DFT results

compound, space group, theory, result, lab value
ordered W0.5Mo0.5Se2, No. 187, r2SCAN and r2SCAN+rVV10, refractive index for light polarized perpendicular to the c axis 3.897; index of refraction for c-polarized light 2.557, -
Au2SnS3, No. 36, r2SCAN and r2SCAN+rVV10, refractive index for polarisation parallel to the a-axis 2.326; n_b 2.691; index of refraction for c-polarized light 2.682, -
smirnite (Bi2O2(TeO3)), -, r2SCAN and r2SCAN+rVV10, refractive index for polarisation parallel to the a-axis 2.240; n_b 2.266; index of refraction for c-polarized light 2.305, "refractive index = 2.46 (smirnite, at 589 nm, greatest principal value), refractive index = 2.35 (smirnite, at 589 nm, least principal value)"
Sr2GeSe2S2, No. 40, DFT-r2SCAN, refractive index for polarisation parallel to the a-axis 2.309; n_b 2.195; index of refraction for c-polarized light 2.309, -
Na3POS3, No. 36, DFT-r2SCAN, refractive index for polarisation parallel to the a-axis 1.874; n_b 1.858; index of refraction for c-polarized light 1.710, -
SbB3O6, C2, DFT-r2SCAN, "n_b 1.718; RI for light linearly polarised in the direction θ = 39° (from z), φ = 0° (from x) 1.769; RI for light linearly polarised in the direction θ = 51° (from z), φ = 180° (from x) 1.914", -
PbB4O7, Pmn21, DFT-r2SCAN, refractive index for polarisation parallel to the a-axis 1.919; n_b 1.927; index of refraction for c-polarized light 1.922, "refractive index = 1.935 (at 589 nm, higher of two listed indices), refractive index = 1.915 (at 589 nm, lower of two listed indices)"
SrAu2SnSe4, No. 23, DFT-r2SCAN, refractive index for polarisation parallel to the a-axis 2.978; n_b 2.469; index of refraction for c-polarized light 2.770, -
MgCdTeSe, No. 160, r2SCAN and r2SCAN+rVV10, refractive index for light polarized perpendicular to the c axis 2.408; index of refraction for c-polarized light 2.374, -
Cs3B6H12S4Br, No. 186, DFT-r2SCAN, refractive index for light polarized perpendicular to the c axis 1.713; index of refraction for c-polarized light 1.716, -
Tl3V5O14, No. 157, DFT-r2SCAN, refractive index for light polarized perpendicular to the c axis 2.335; index of refraction for c-polarized light 1.994, -
BaAg2SiSe4, I222, DFT-r2SCAN, refractive index for polarisation parallel to the a-axis 2.672; n_b 2.584; index of refraction for c-polarized light 2.452, -
LaYO2(O2), No. 8, DFT-r2SCAN, "n_b 1.970; RI for light linearly polarised in the direction θ = 36° (from z), φ = 0° (from x) 1.978; RI for light linearly polarised in the direction θ = 54° (from z), φ = 180° (from x) 2.077", -
Lu2MoO6, I-42m, DFT-r2SCAN, refractive index for light polarized perpendicular to the c axis 2.008; index of refraction for c-polarized light 1.984, -
Bi2O2(SO3), No. 1, DFT-r2SCAN, "RI for light linearly polarised in the direction θ = 29° (from z), φ = 25° (from x) 2.163; RI for light linearly polarised in the direction θ = 88° (from z), φ = 119° (from x) 2.277; RI for light linearly polarised in the direction θ = 61° (from z), φ = −150° (from x) 2.332", -
La3SbS6, Cmc21, DFT-r2SCAN, refractive index for polarisation parallel to the a-axis 2.489; n_b 2.648; index of refraction for c-polarized light 2.783, -
SrAl2Sb2O7, No. 155, DFT-r2SCAN, refractive index for light polarized perpendicular to the c axis 1.861; index of refraction for c-polarized light 1.727, -
GeNF, No. 36, DFT-r2SCAN, refractive index for polarisation parallel to the a-axis 1.933; n_b 1.650; index of refraction for c-polarized light 1.914, -
BaAl2O4, P212121, DFT-r2SCAN, refractive index for polarisation parallel to the a-axis 1.687; n_b 1.692; index of refraction for c-polarized light 1.691, BaAl2O4 (P63): refractive index = 1.683 (at 589 nm)
La3AlS6, No. 36, r2SCAN and r2SCAN+rVV10, refractive index for polarisation parallel to the a-axis 2.361; n_b 2.327; index of refraction for c-polarized light 2.375, -
SrSnTeO6, No. 149, DFT-r2SCAN, refractive index for light polarized perpendicular to the c axis 1.851; index of refraction for c-polarized light 1.687, -
ordered SnSe0.25S0.75, No. 6, DFT-r2SCAN, "RI for light linearly polarised in the direction θ = 88° (from z), φ = 0° (from x) 3.495; RI for light linearly polarised in the direction θ = 2° (from z), φ = 180° (from x) 3.623; n_b 3.753", -
Ag2BiAlS4, Pmn21, DFT-r2SCAN, refractive index for polarisation parallel to the a-axis 2.815; n_b 2.440; index of refraction for c-polarized light 2.619, -
Y2CuAuO4, No. 187, DFT-r2SCAN, refractive index for light polarized perpendicular to the c axis 2.255; index of refraction for c-polarized light 2.120, -
LaInGeS4, No. 4, r2SCAN and r2SCAN+rVV10, "n_b 2.467; RI for light linearly polarised in the direction θ = 57° (from z), φ = 0° (from x) 2.501; RI for light linearly polarised in the direction θ = 33° (from z), φ = 180° (from x) 2.661", -
Na2MgGeO4, Pc, DFT-r2SCAN, "RI for light linearly polarised in the direction θ = 1° (from z), φ = 0° (from x) 1.602; refractive index for polarisation parallel to the a-axis 1.613; n_b 1.615", -
CaZn2WN4, No. 31, DFT-r2SCAN, refractive index for polarisation parallel to the a-axis 2.410; n_b 2.426; index of refraction for c-polarized light 2.449, -
YAuSe2, No. 31, r2SCAN and r2SCAN+rVV10, refractive index for polarisation parallel to the a-axis 2.782; n_b 3.062; index of refraction for c-polarized light 2.911, -
Nd2(C3H2O6)3·6H2O, R32, DFT-r2SCAN, refractive index for light polarized perpendicular to the c axis 1.550; index of refraction for c-polarized light 1.518, -
4H-ZnSe, P63mc, DFT-r2SCAN, refractive index for light polarized perpendicular to the c axis 2.518; index of refraction for c-polarized light 2.526, "ZnSe (F-43m): refractive index = 2.43 (below the gap), refractive index = 2.4 (mean value)"
MgInAlSe4, No. 82, DFT-r2SCAN, refractive index for light polarized perpendicular to the c axis 2.311; index of refraction for c-polarized light 2.348, -
CaIn2ZrO6, R3, DFT-r2SCAN, refractive index for light polarized perpendicular to the c axis 2.055; index of refraction for c-polarized light 1.997, -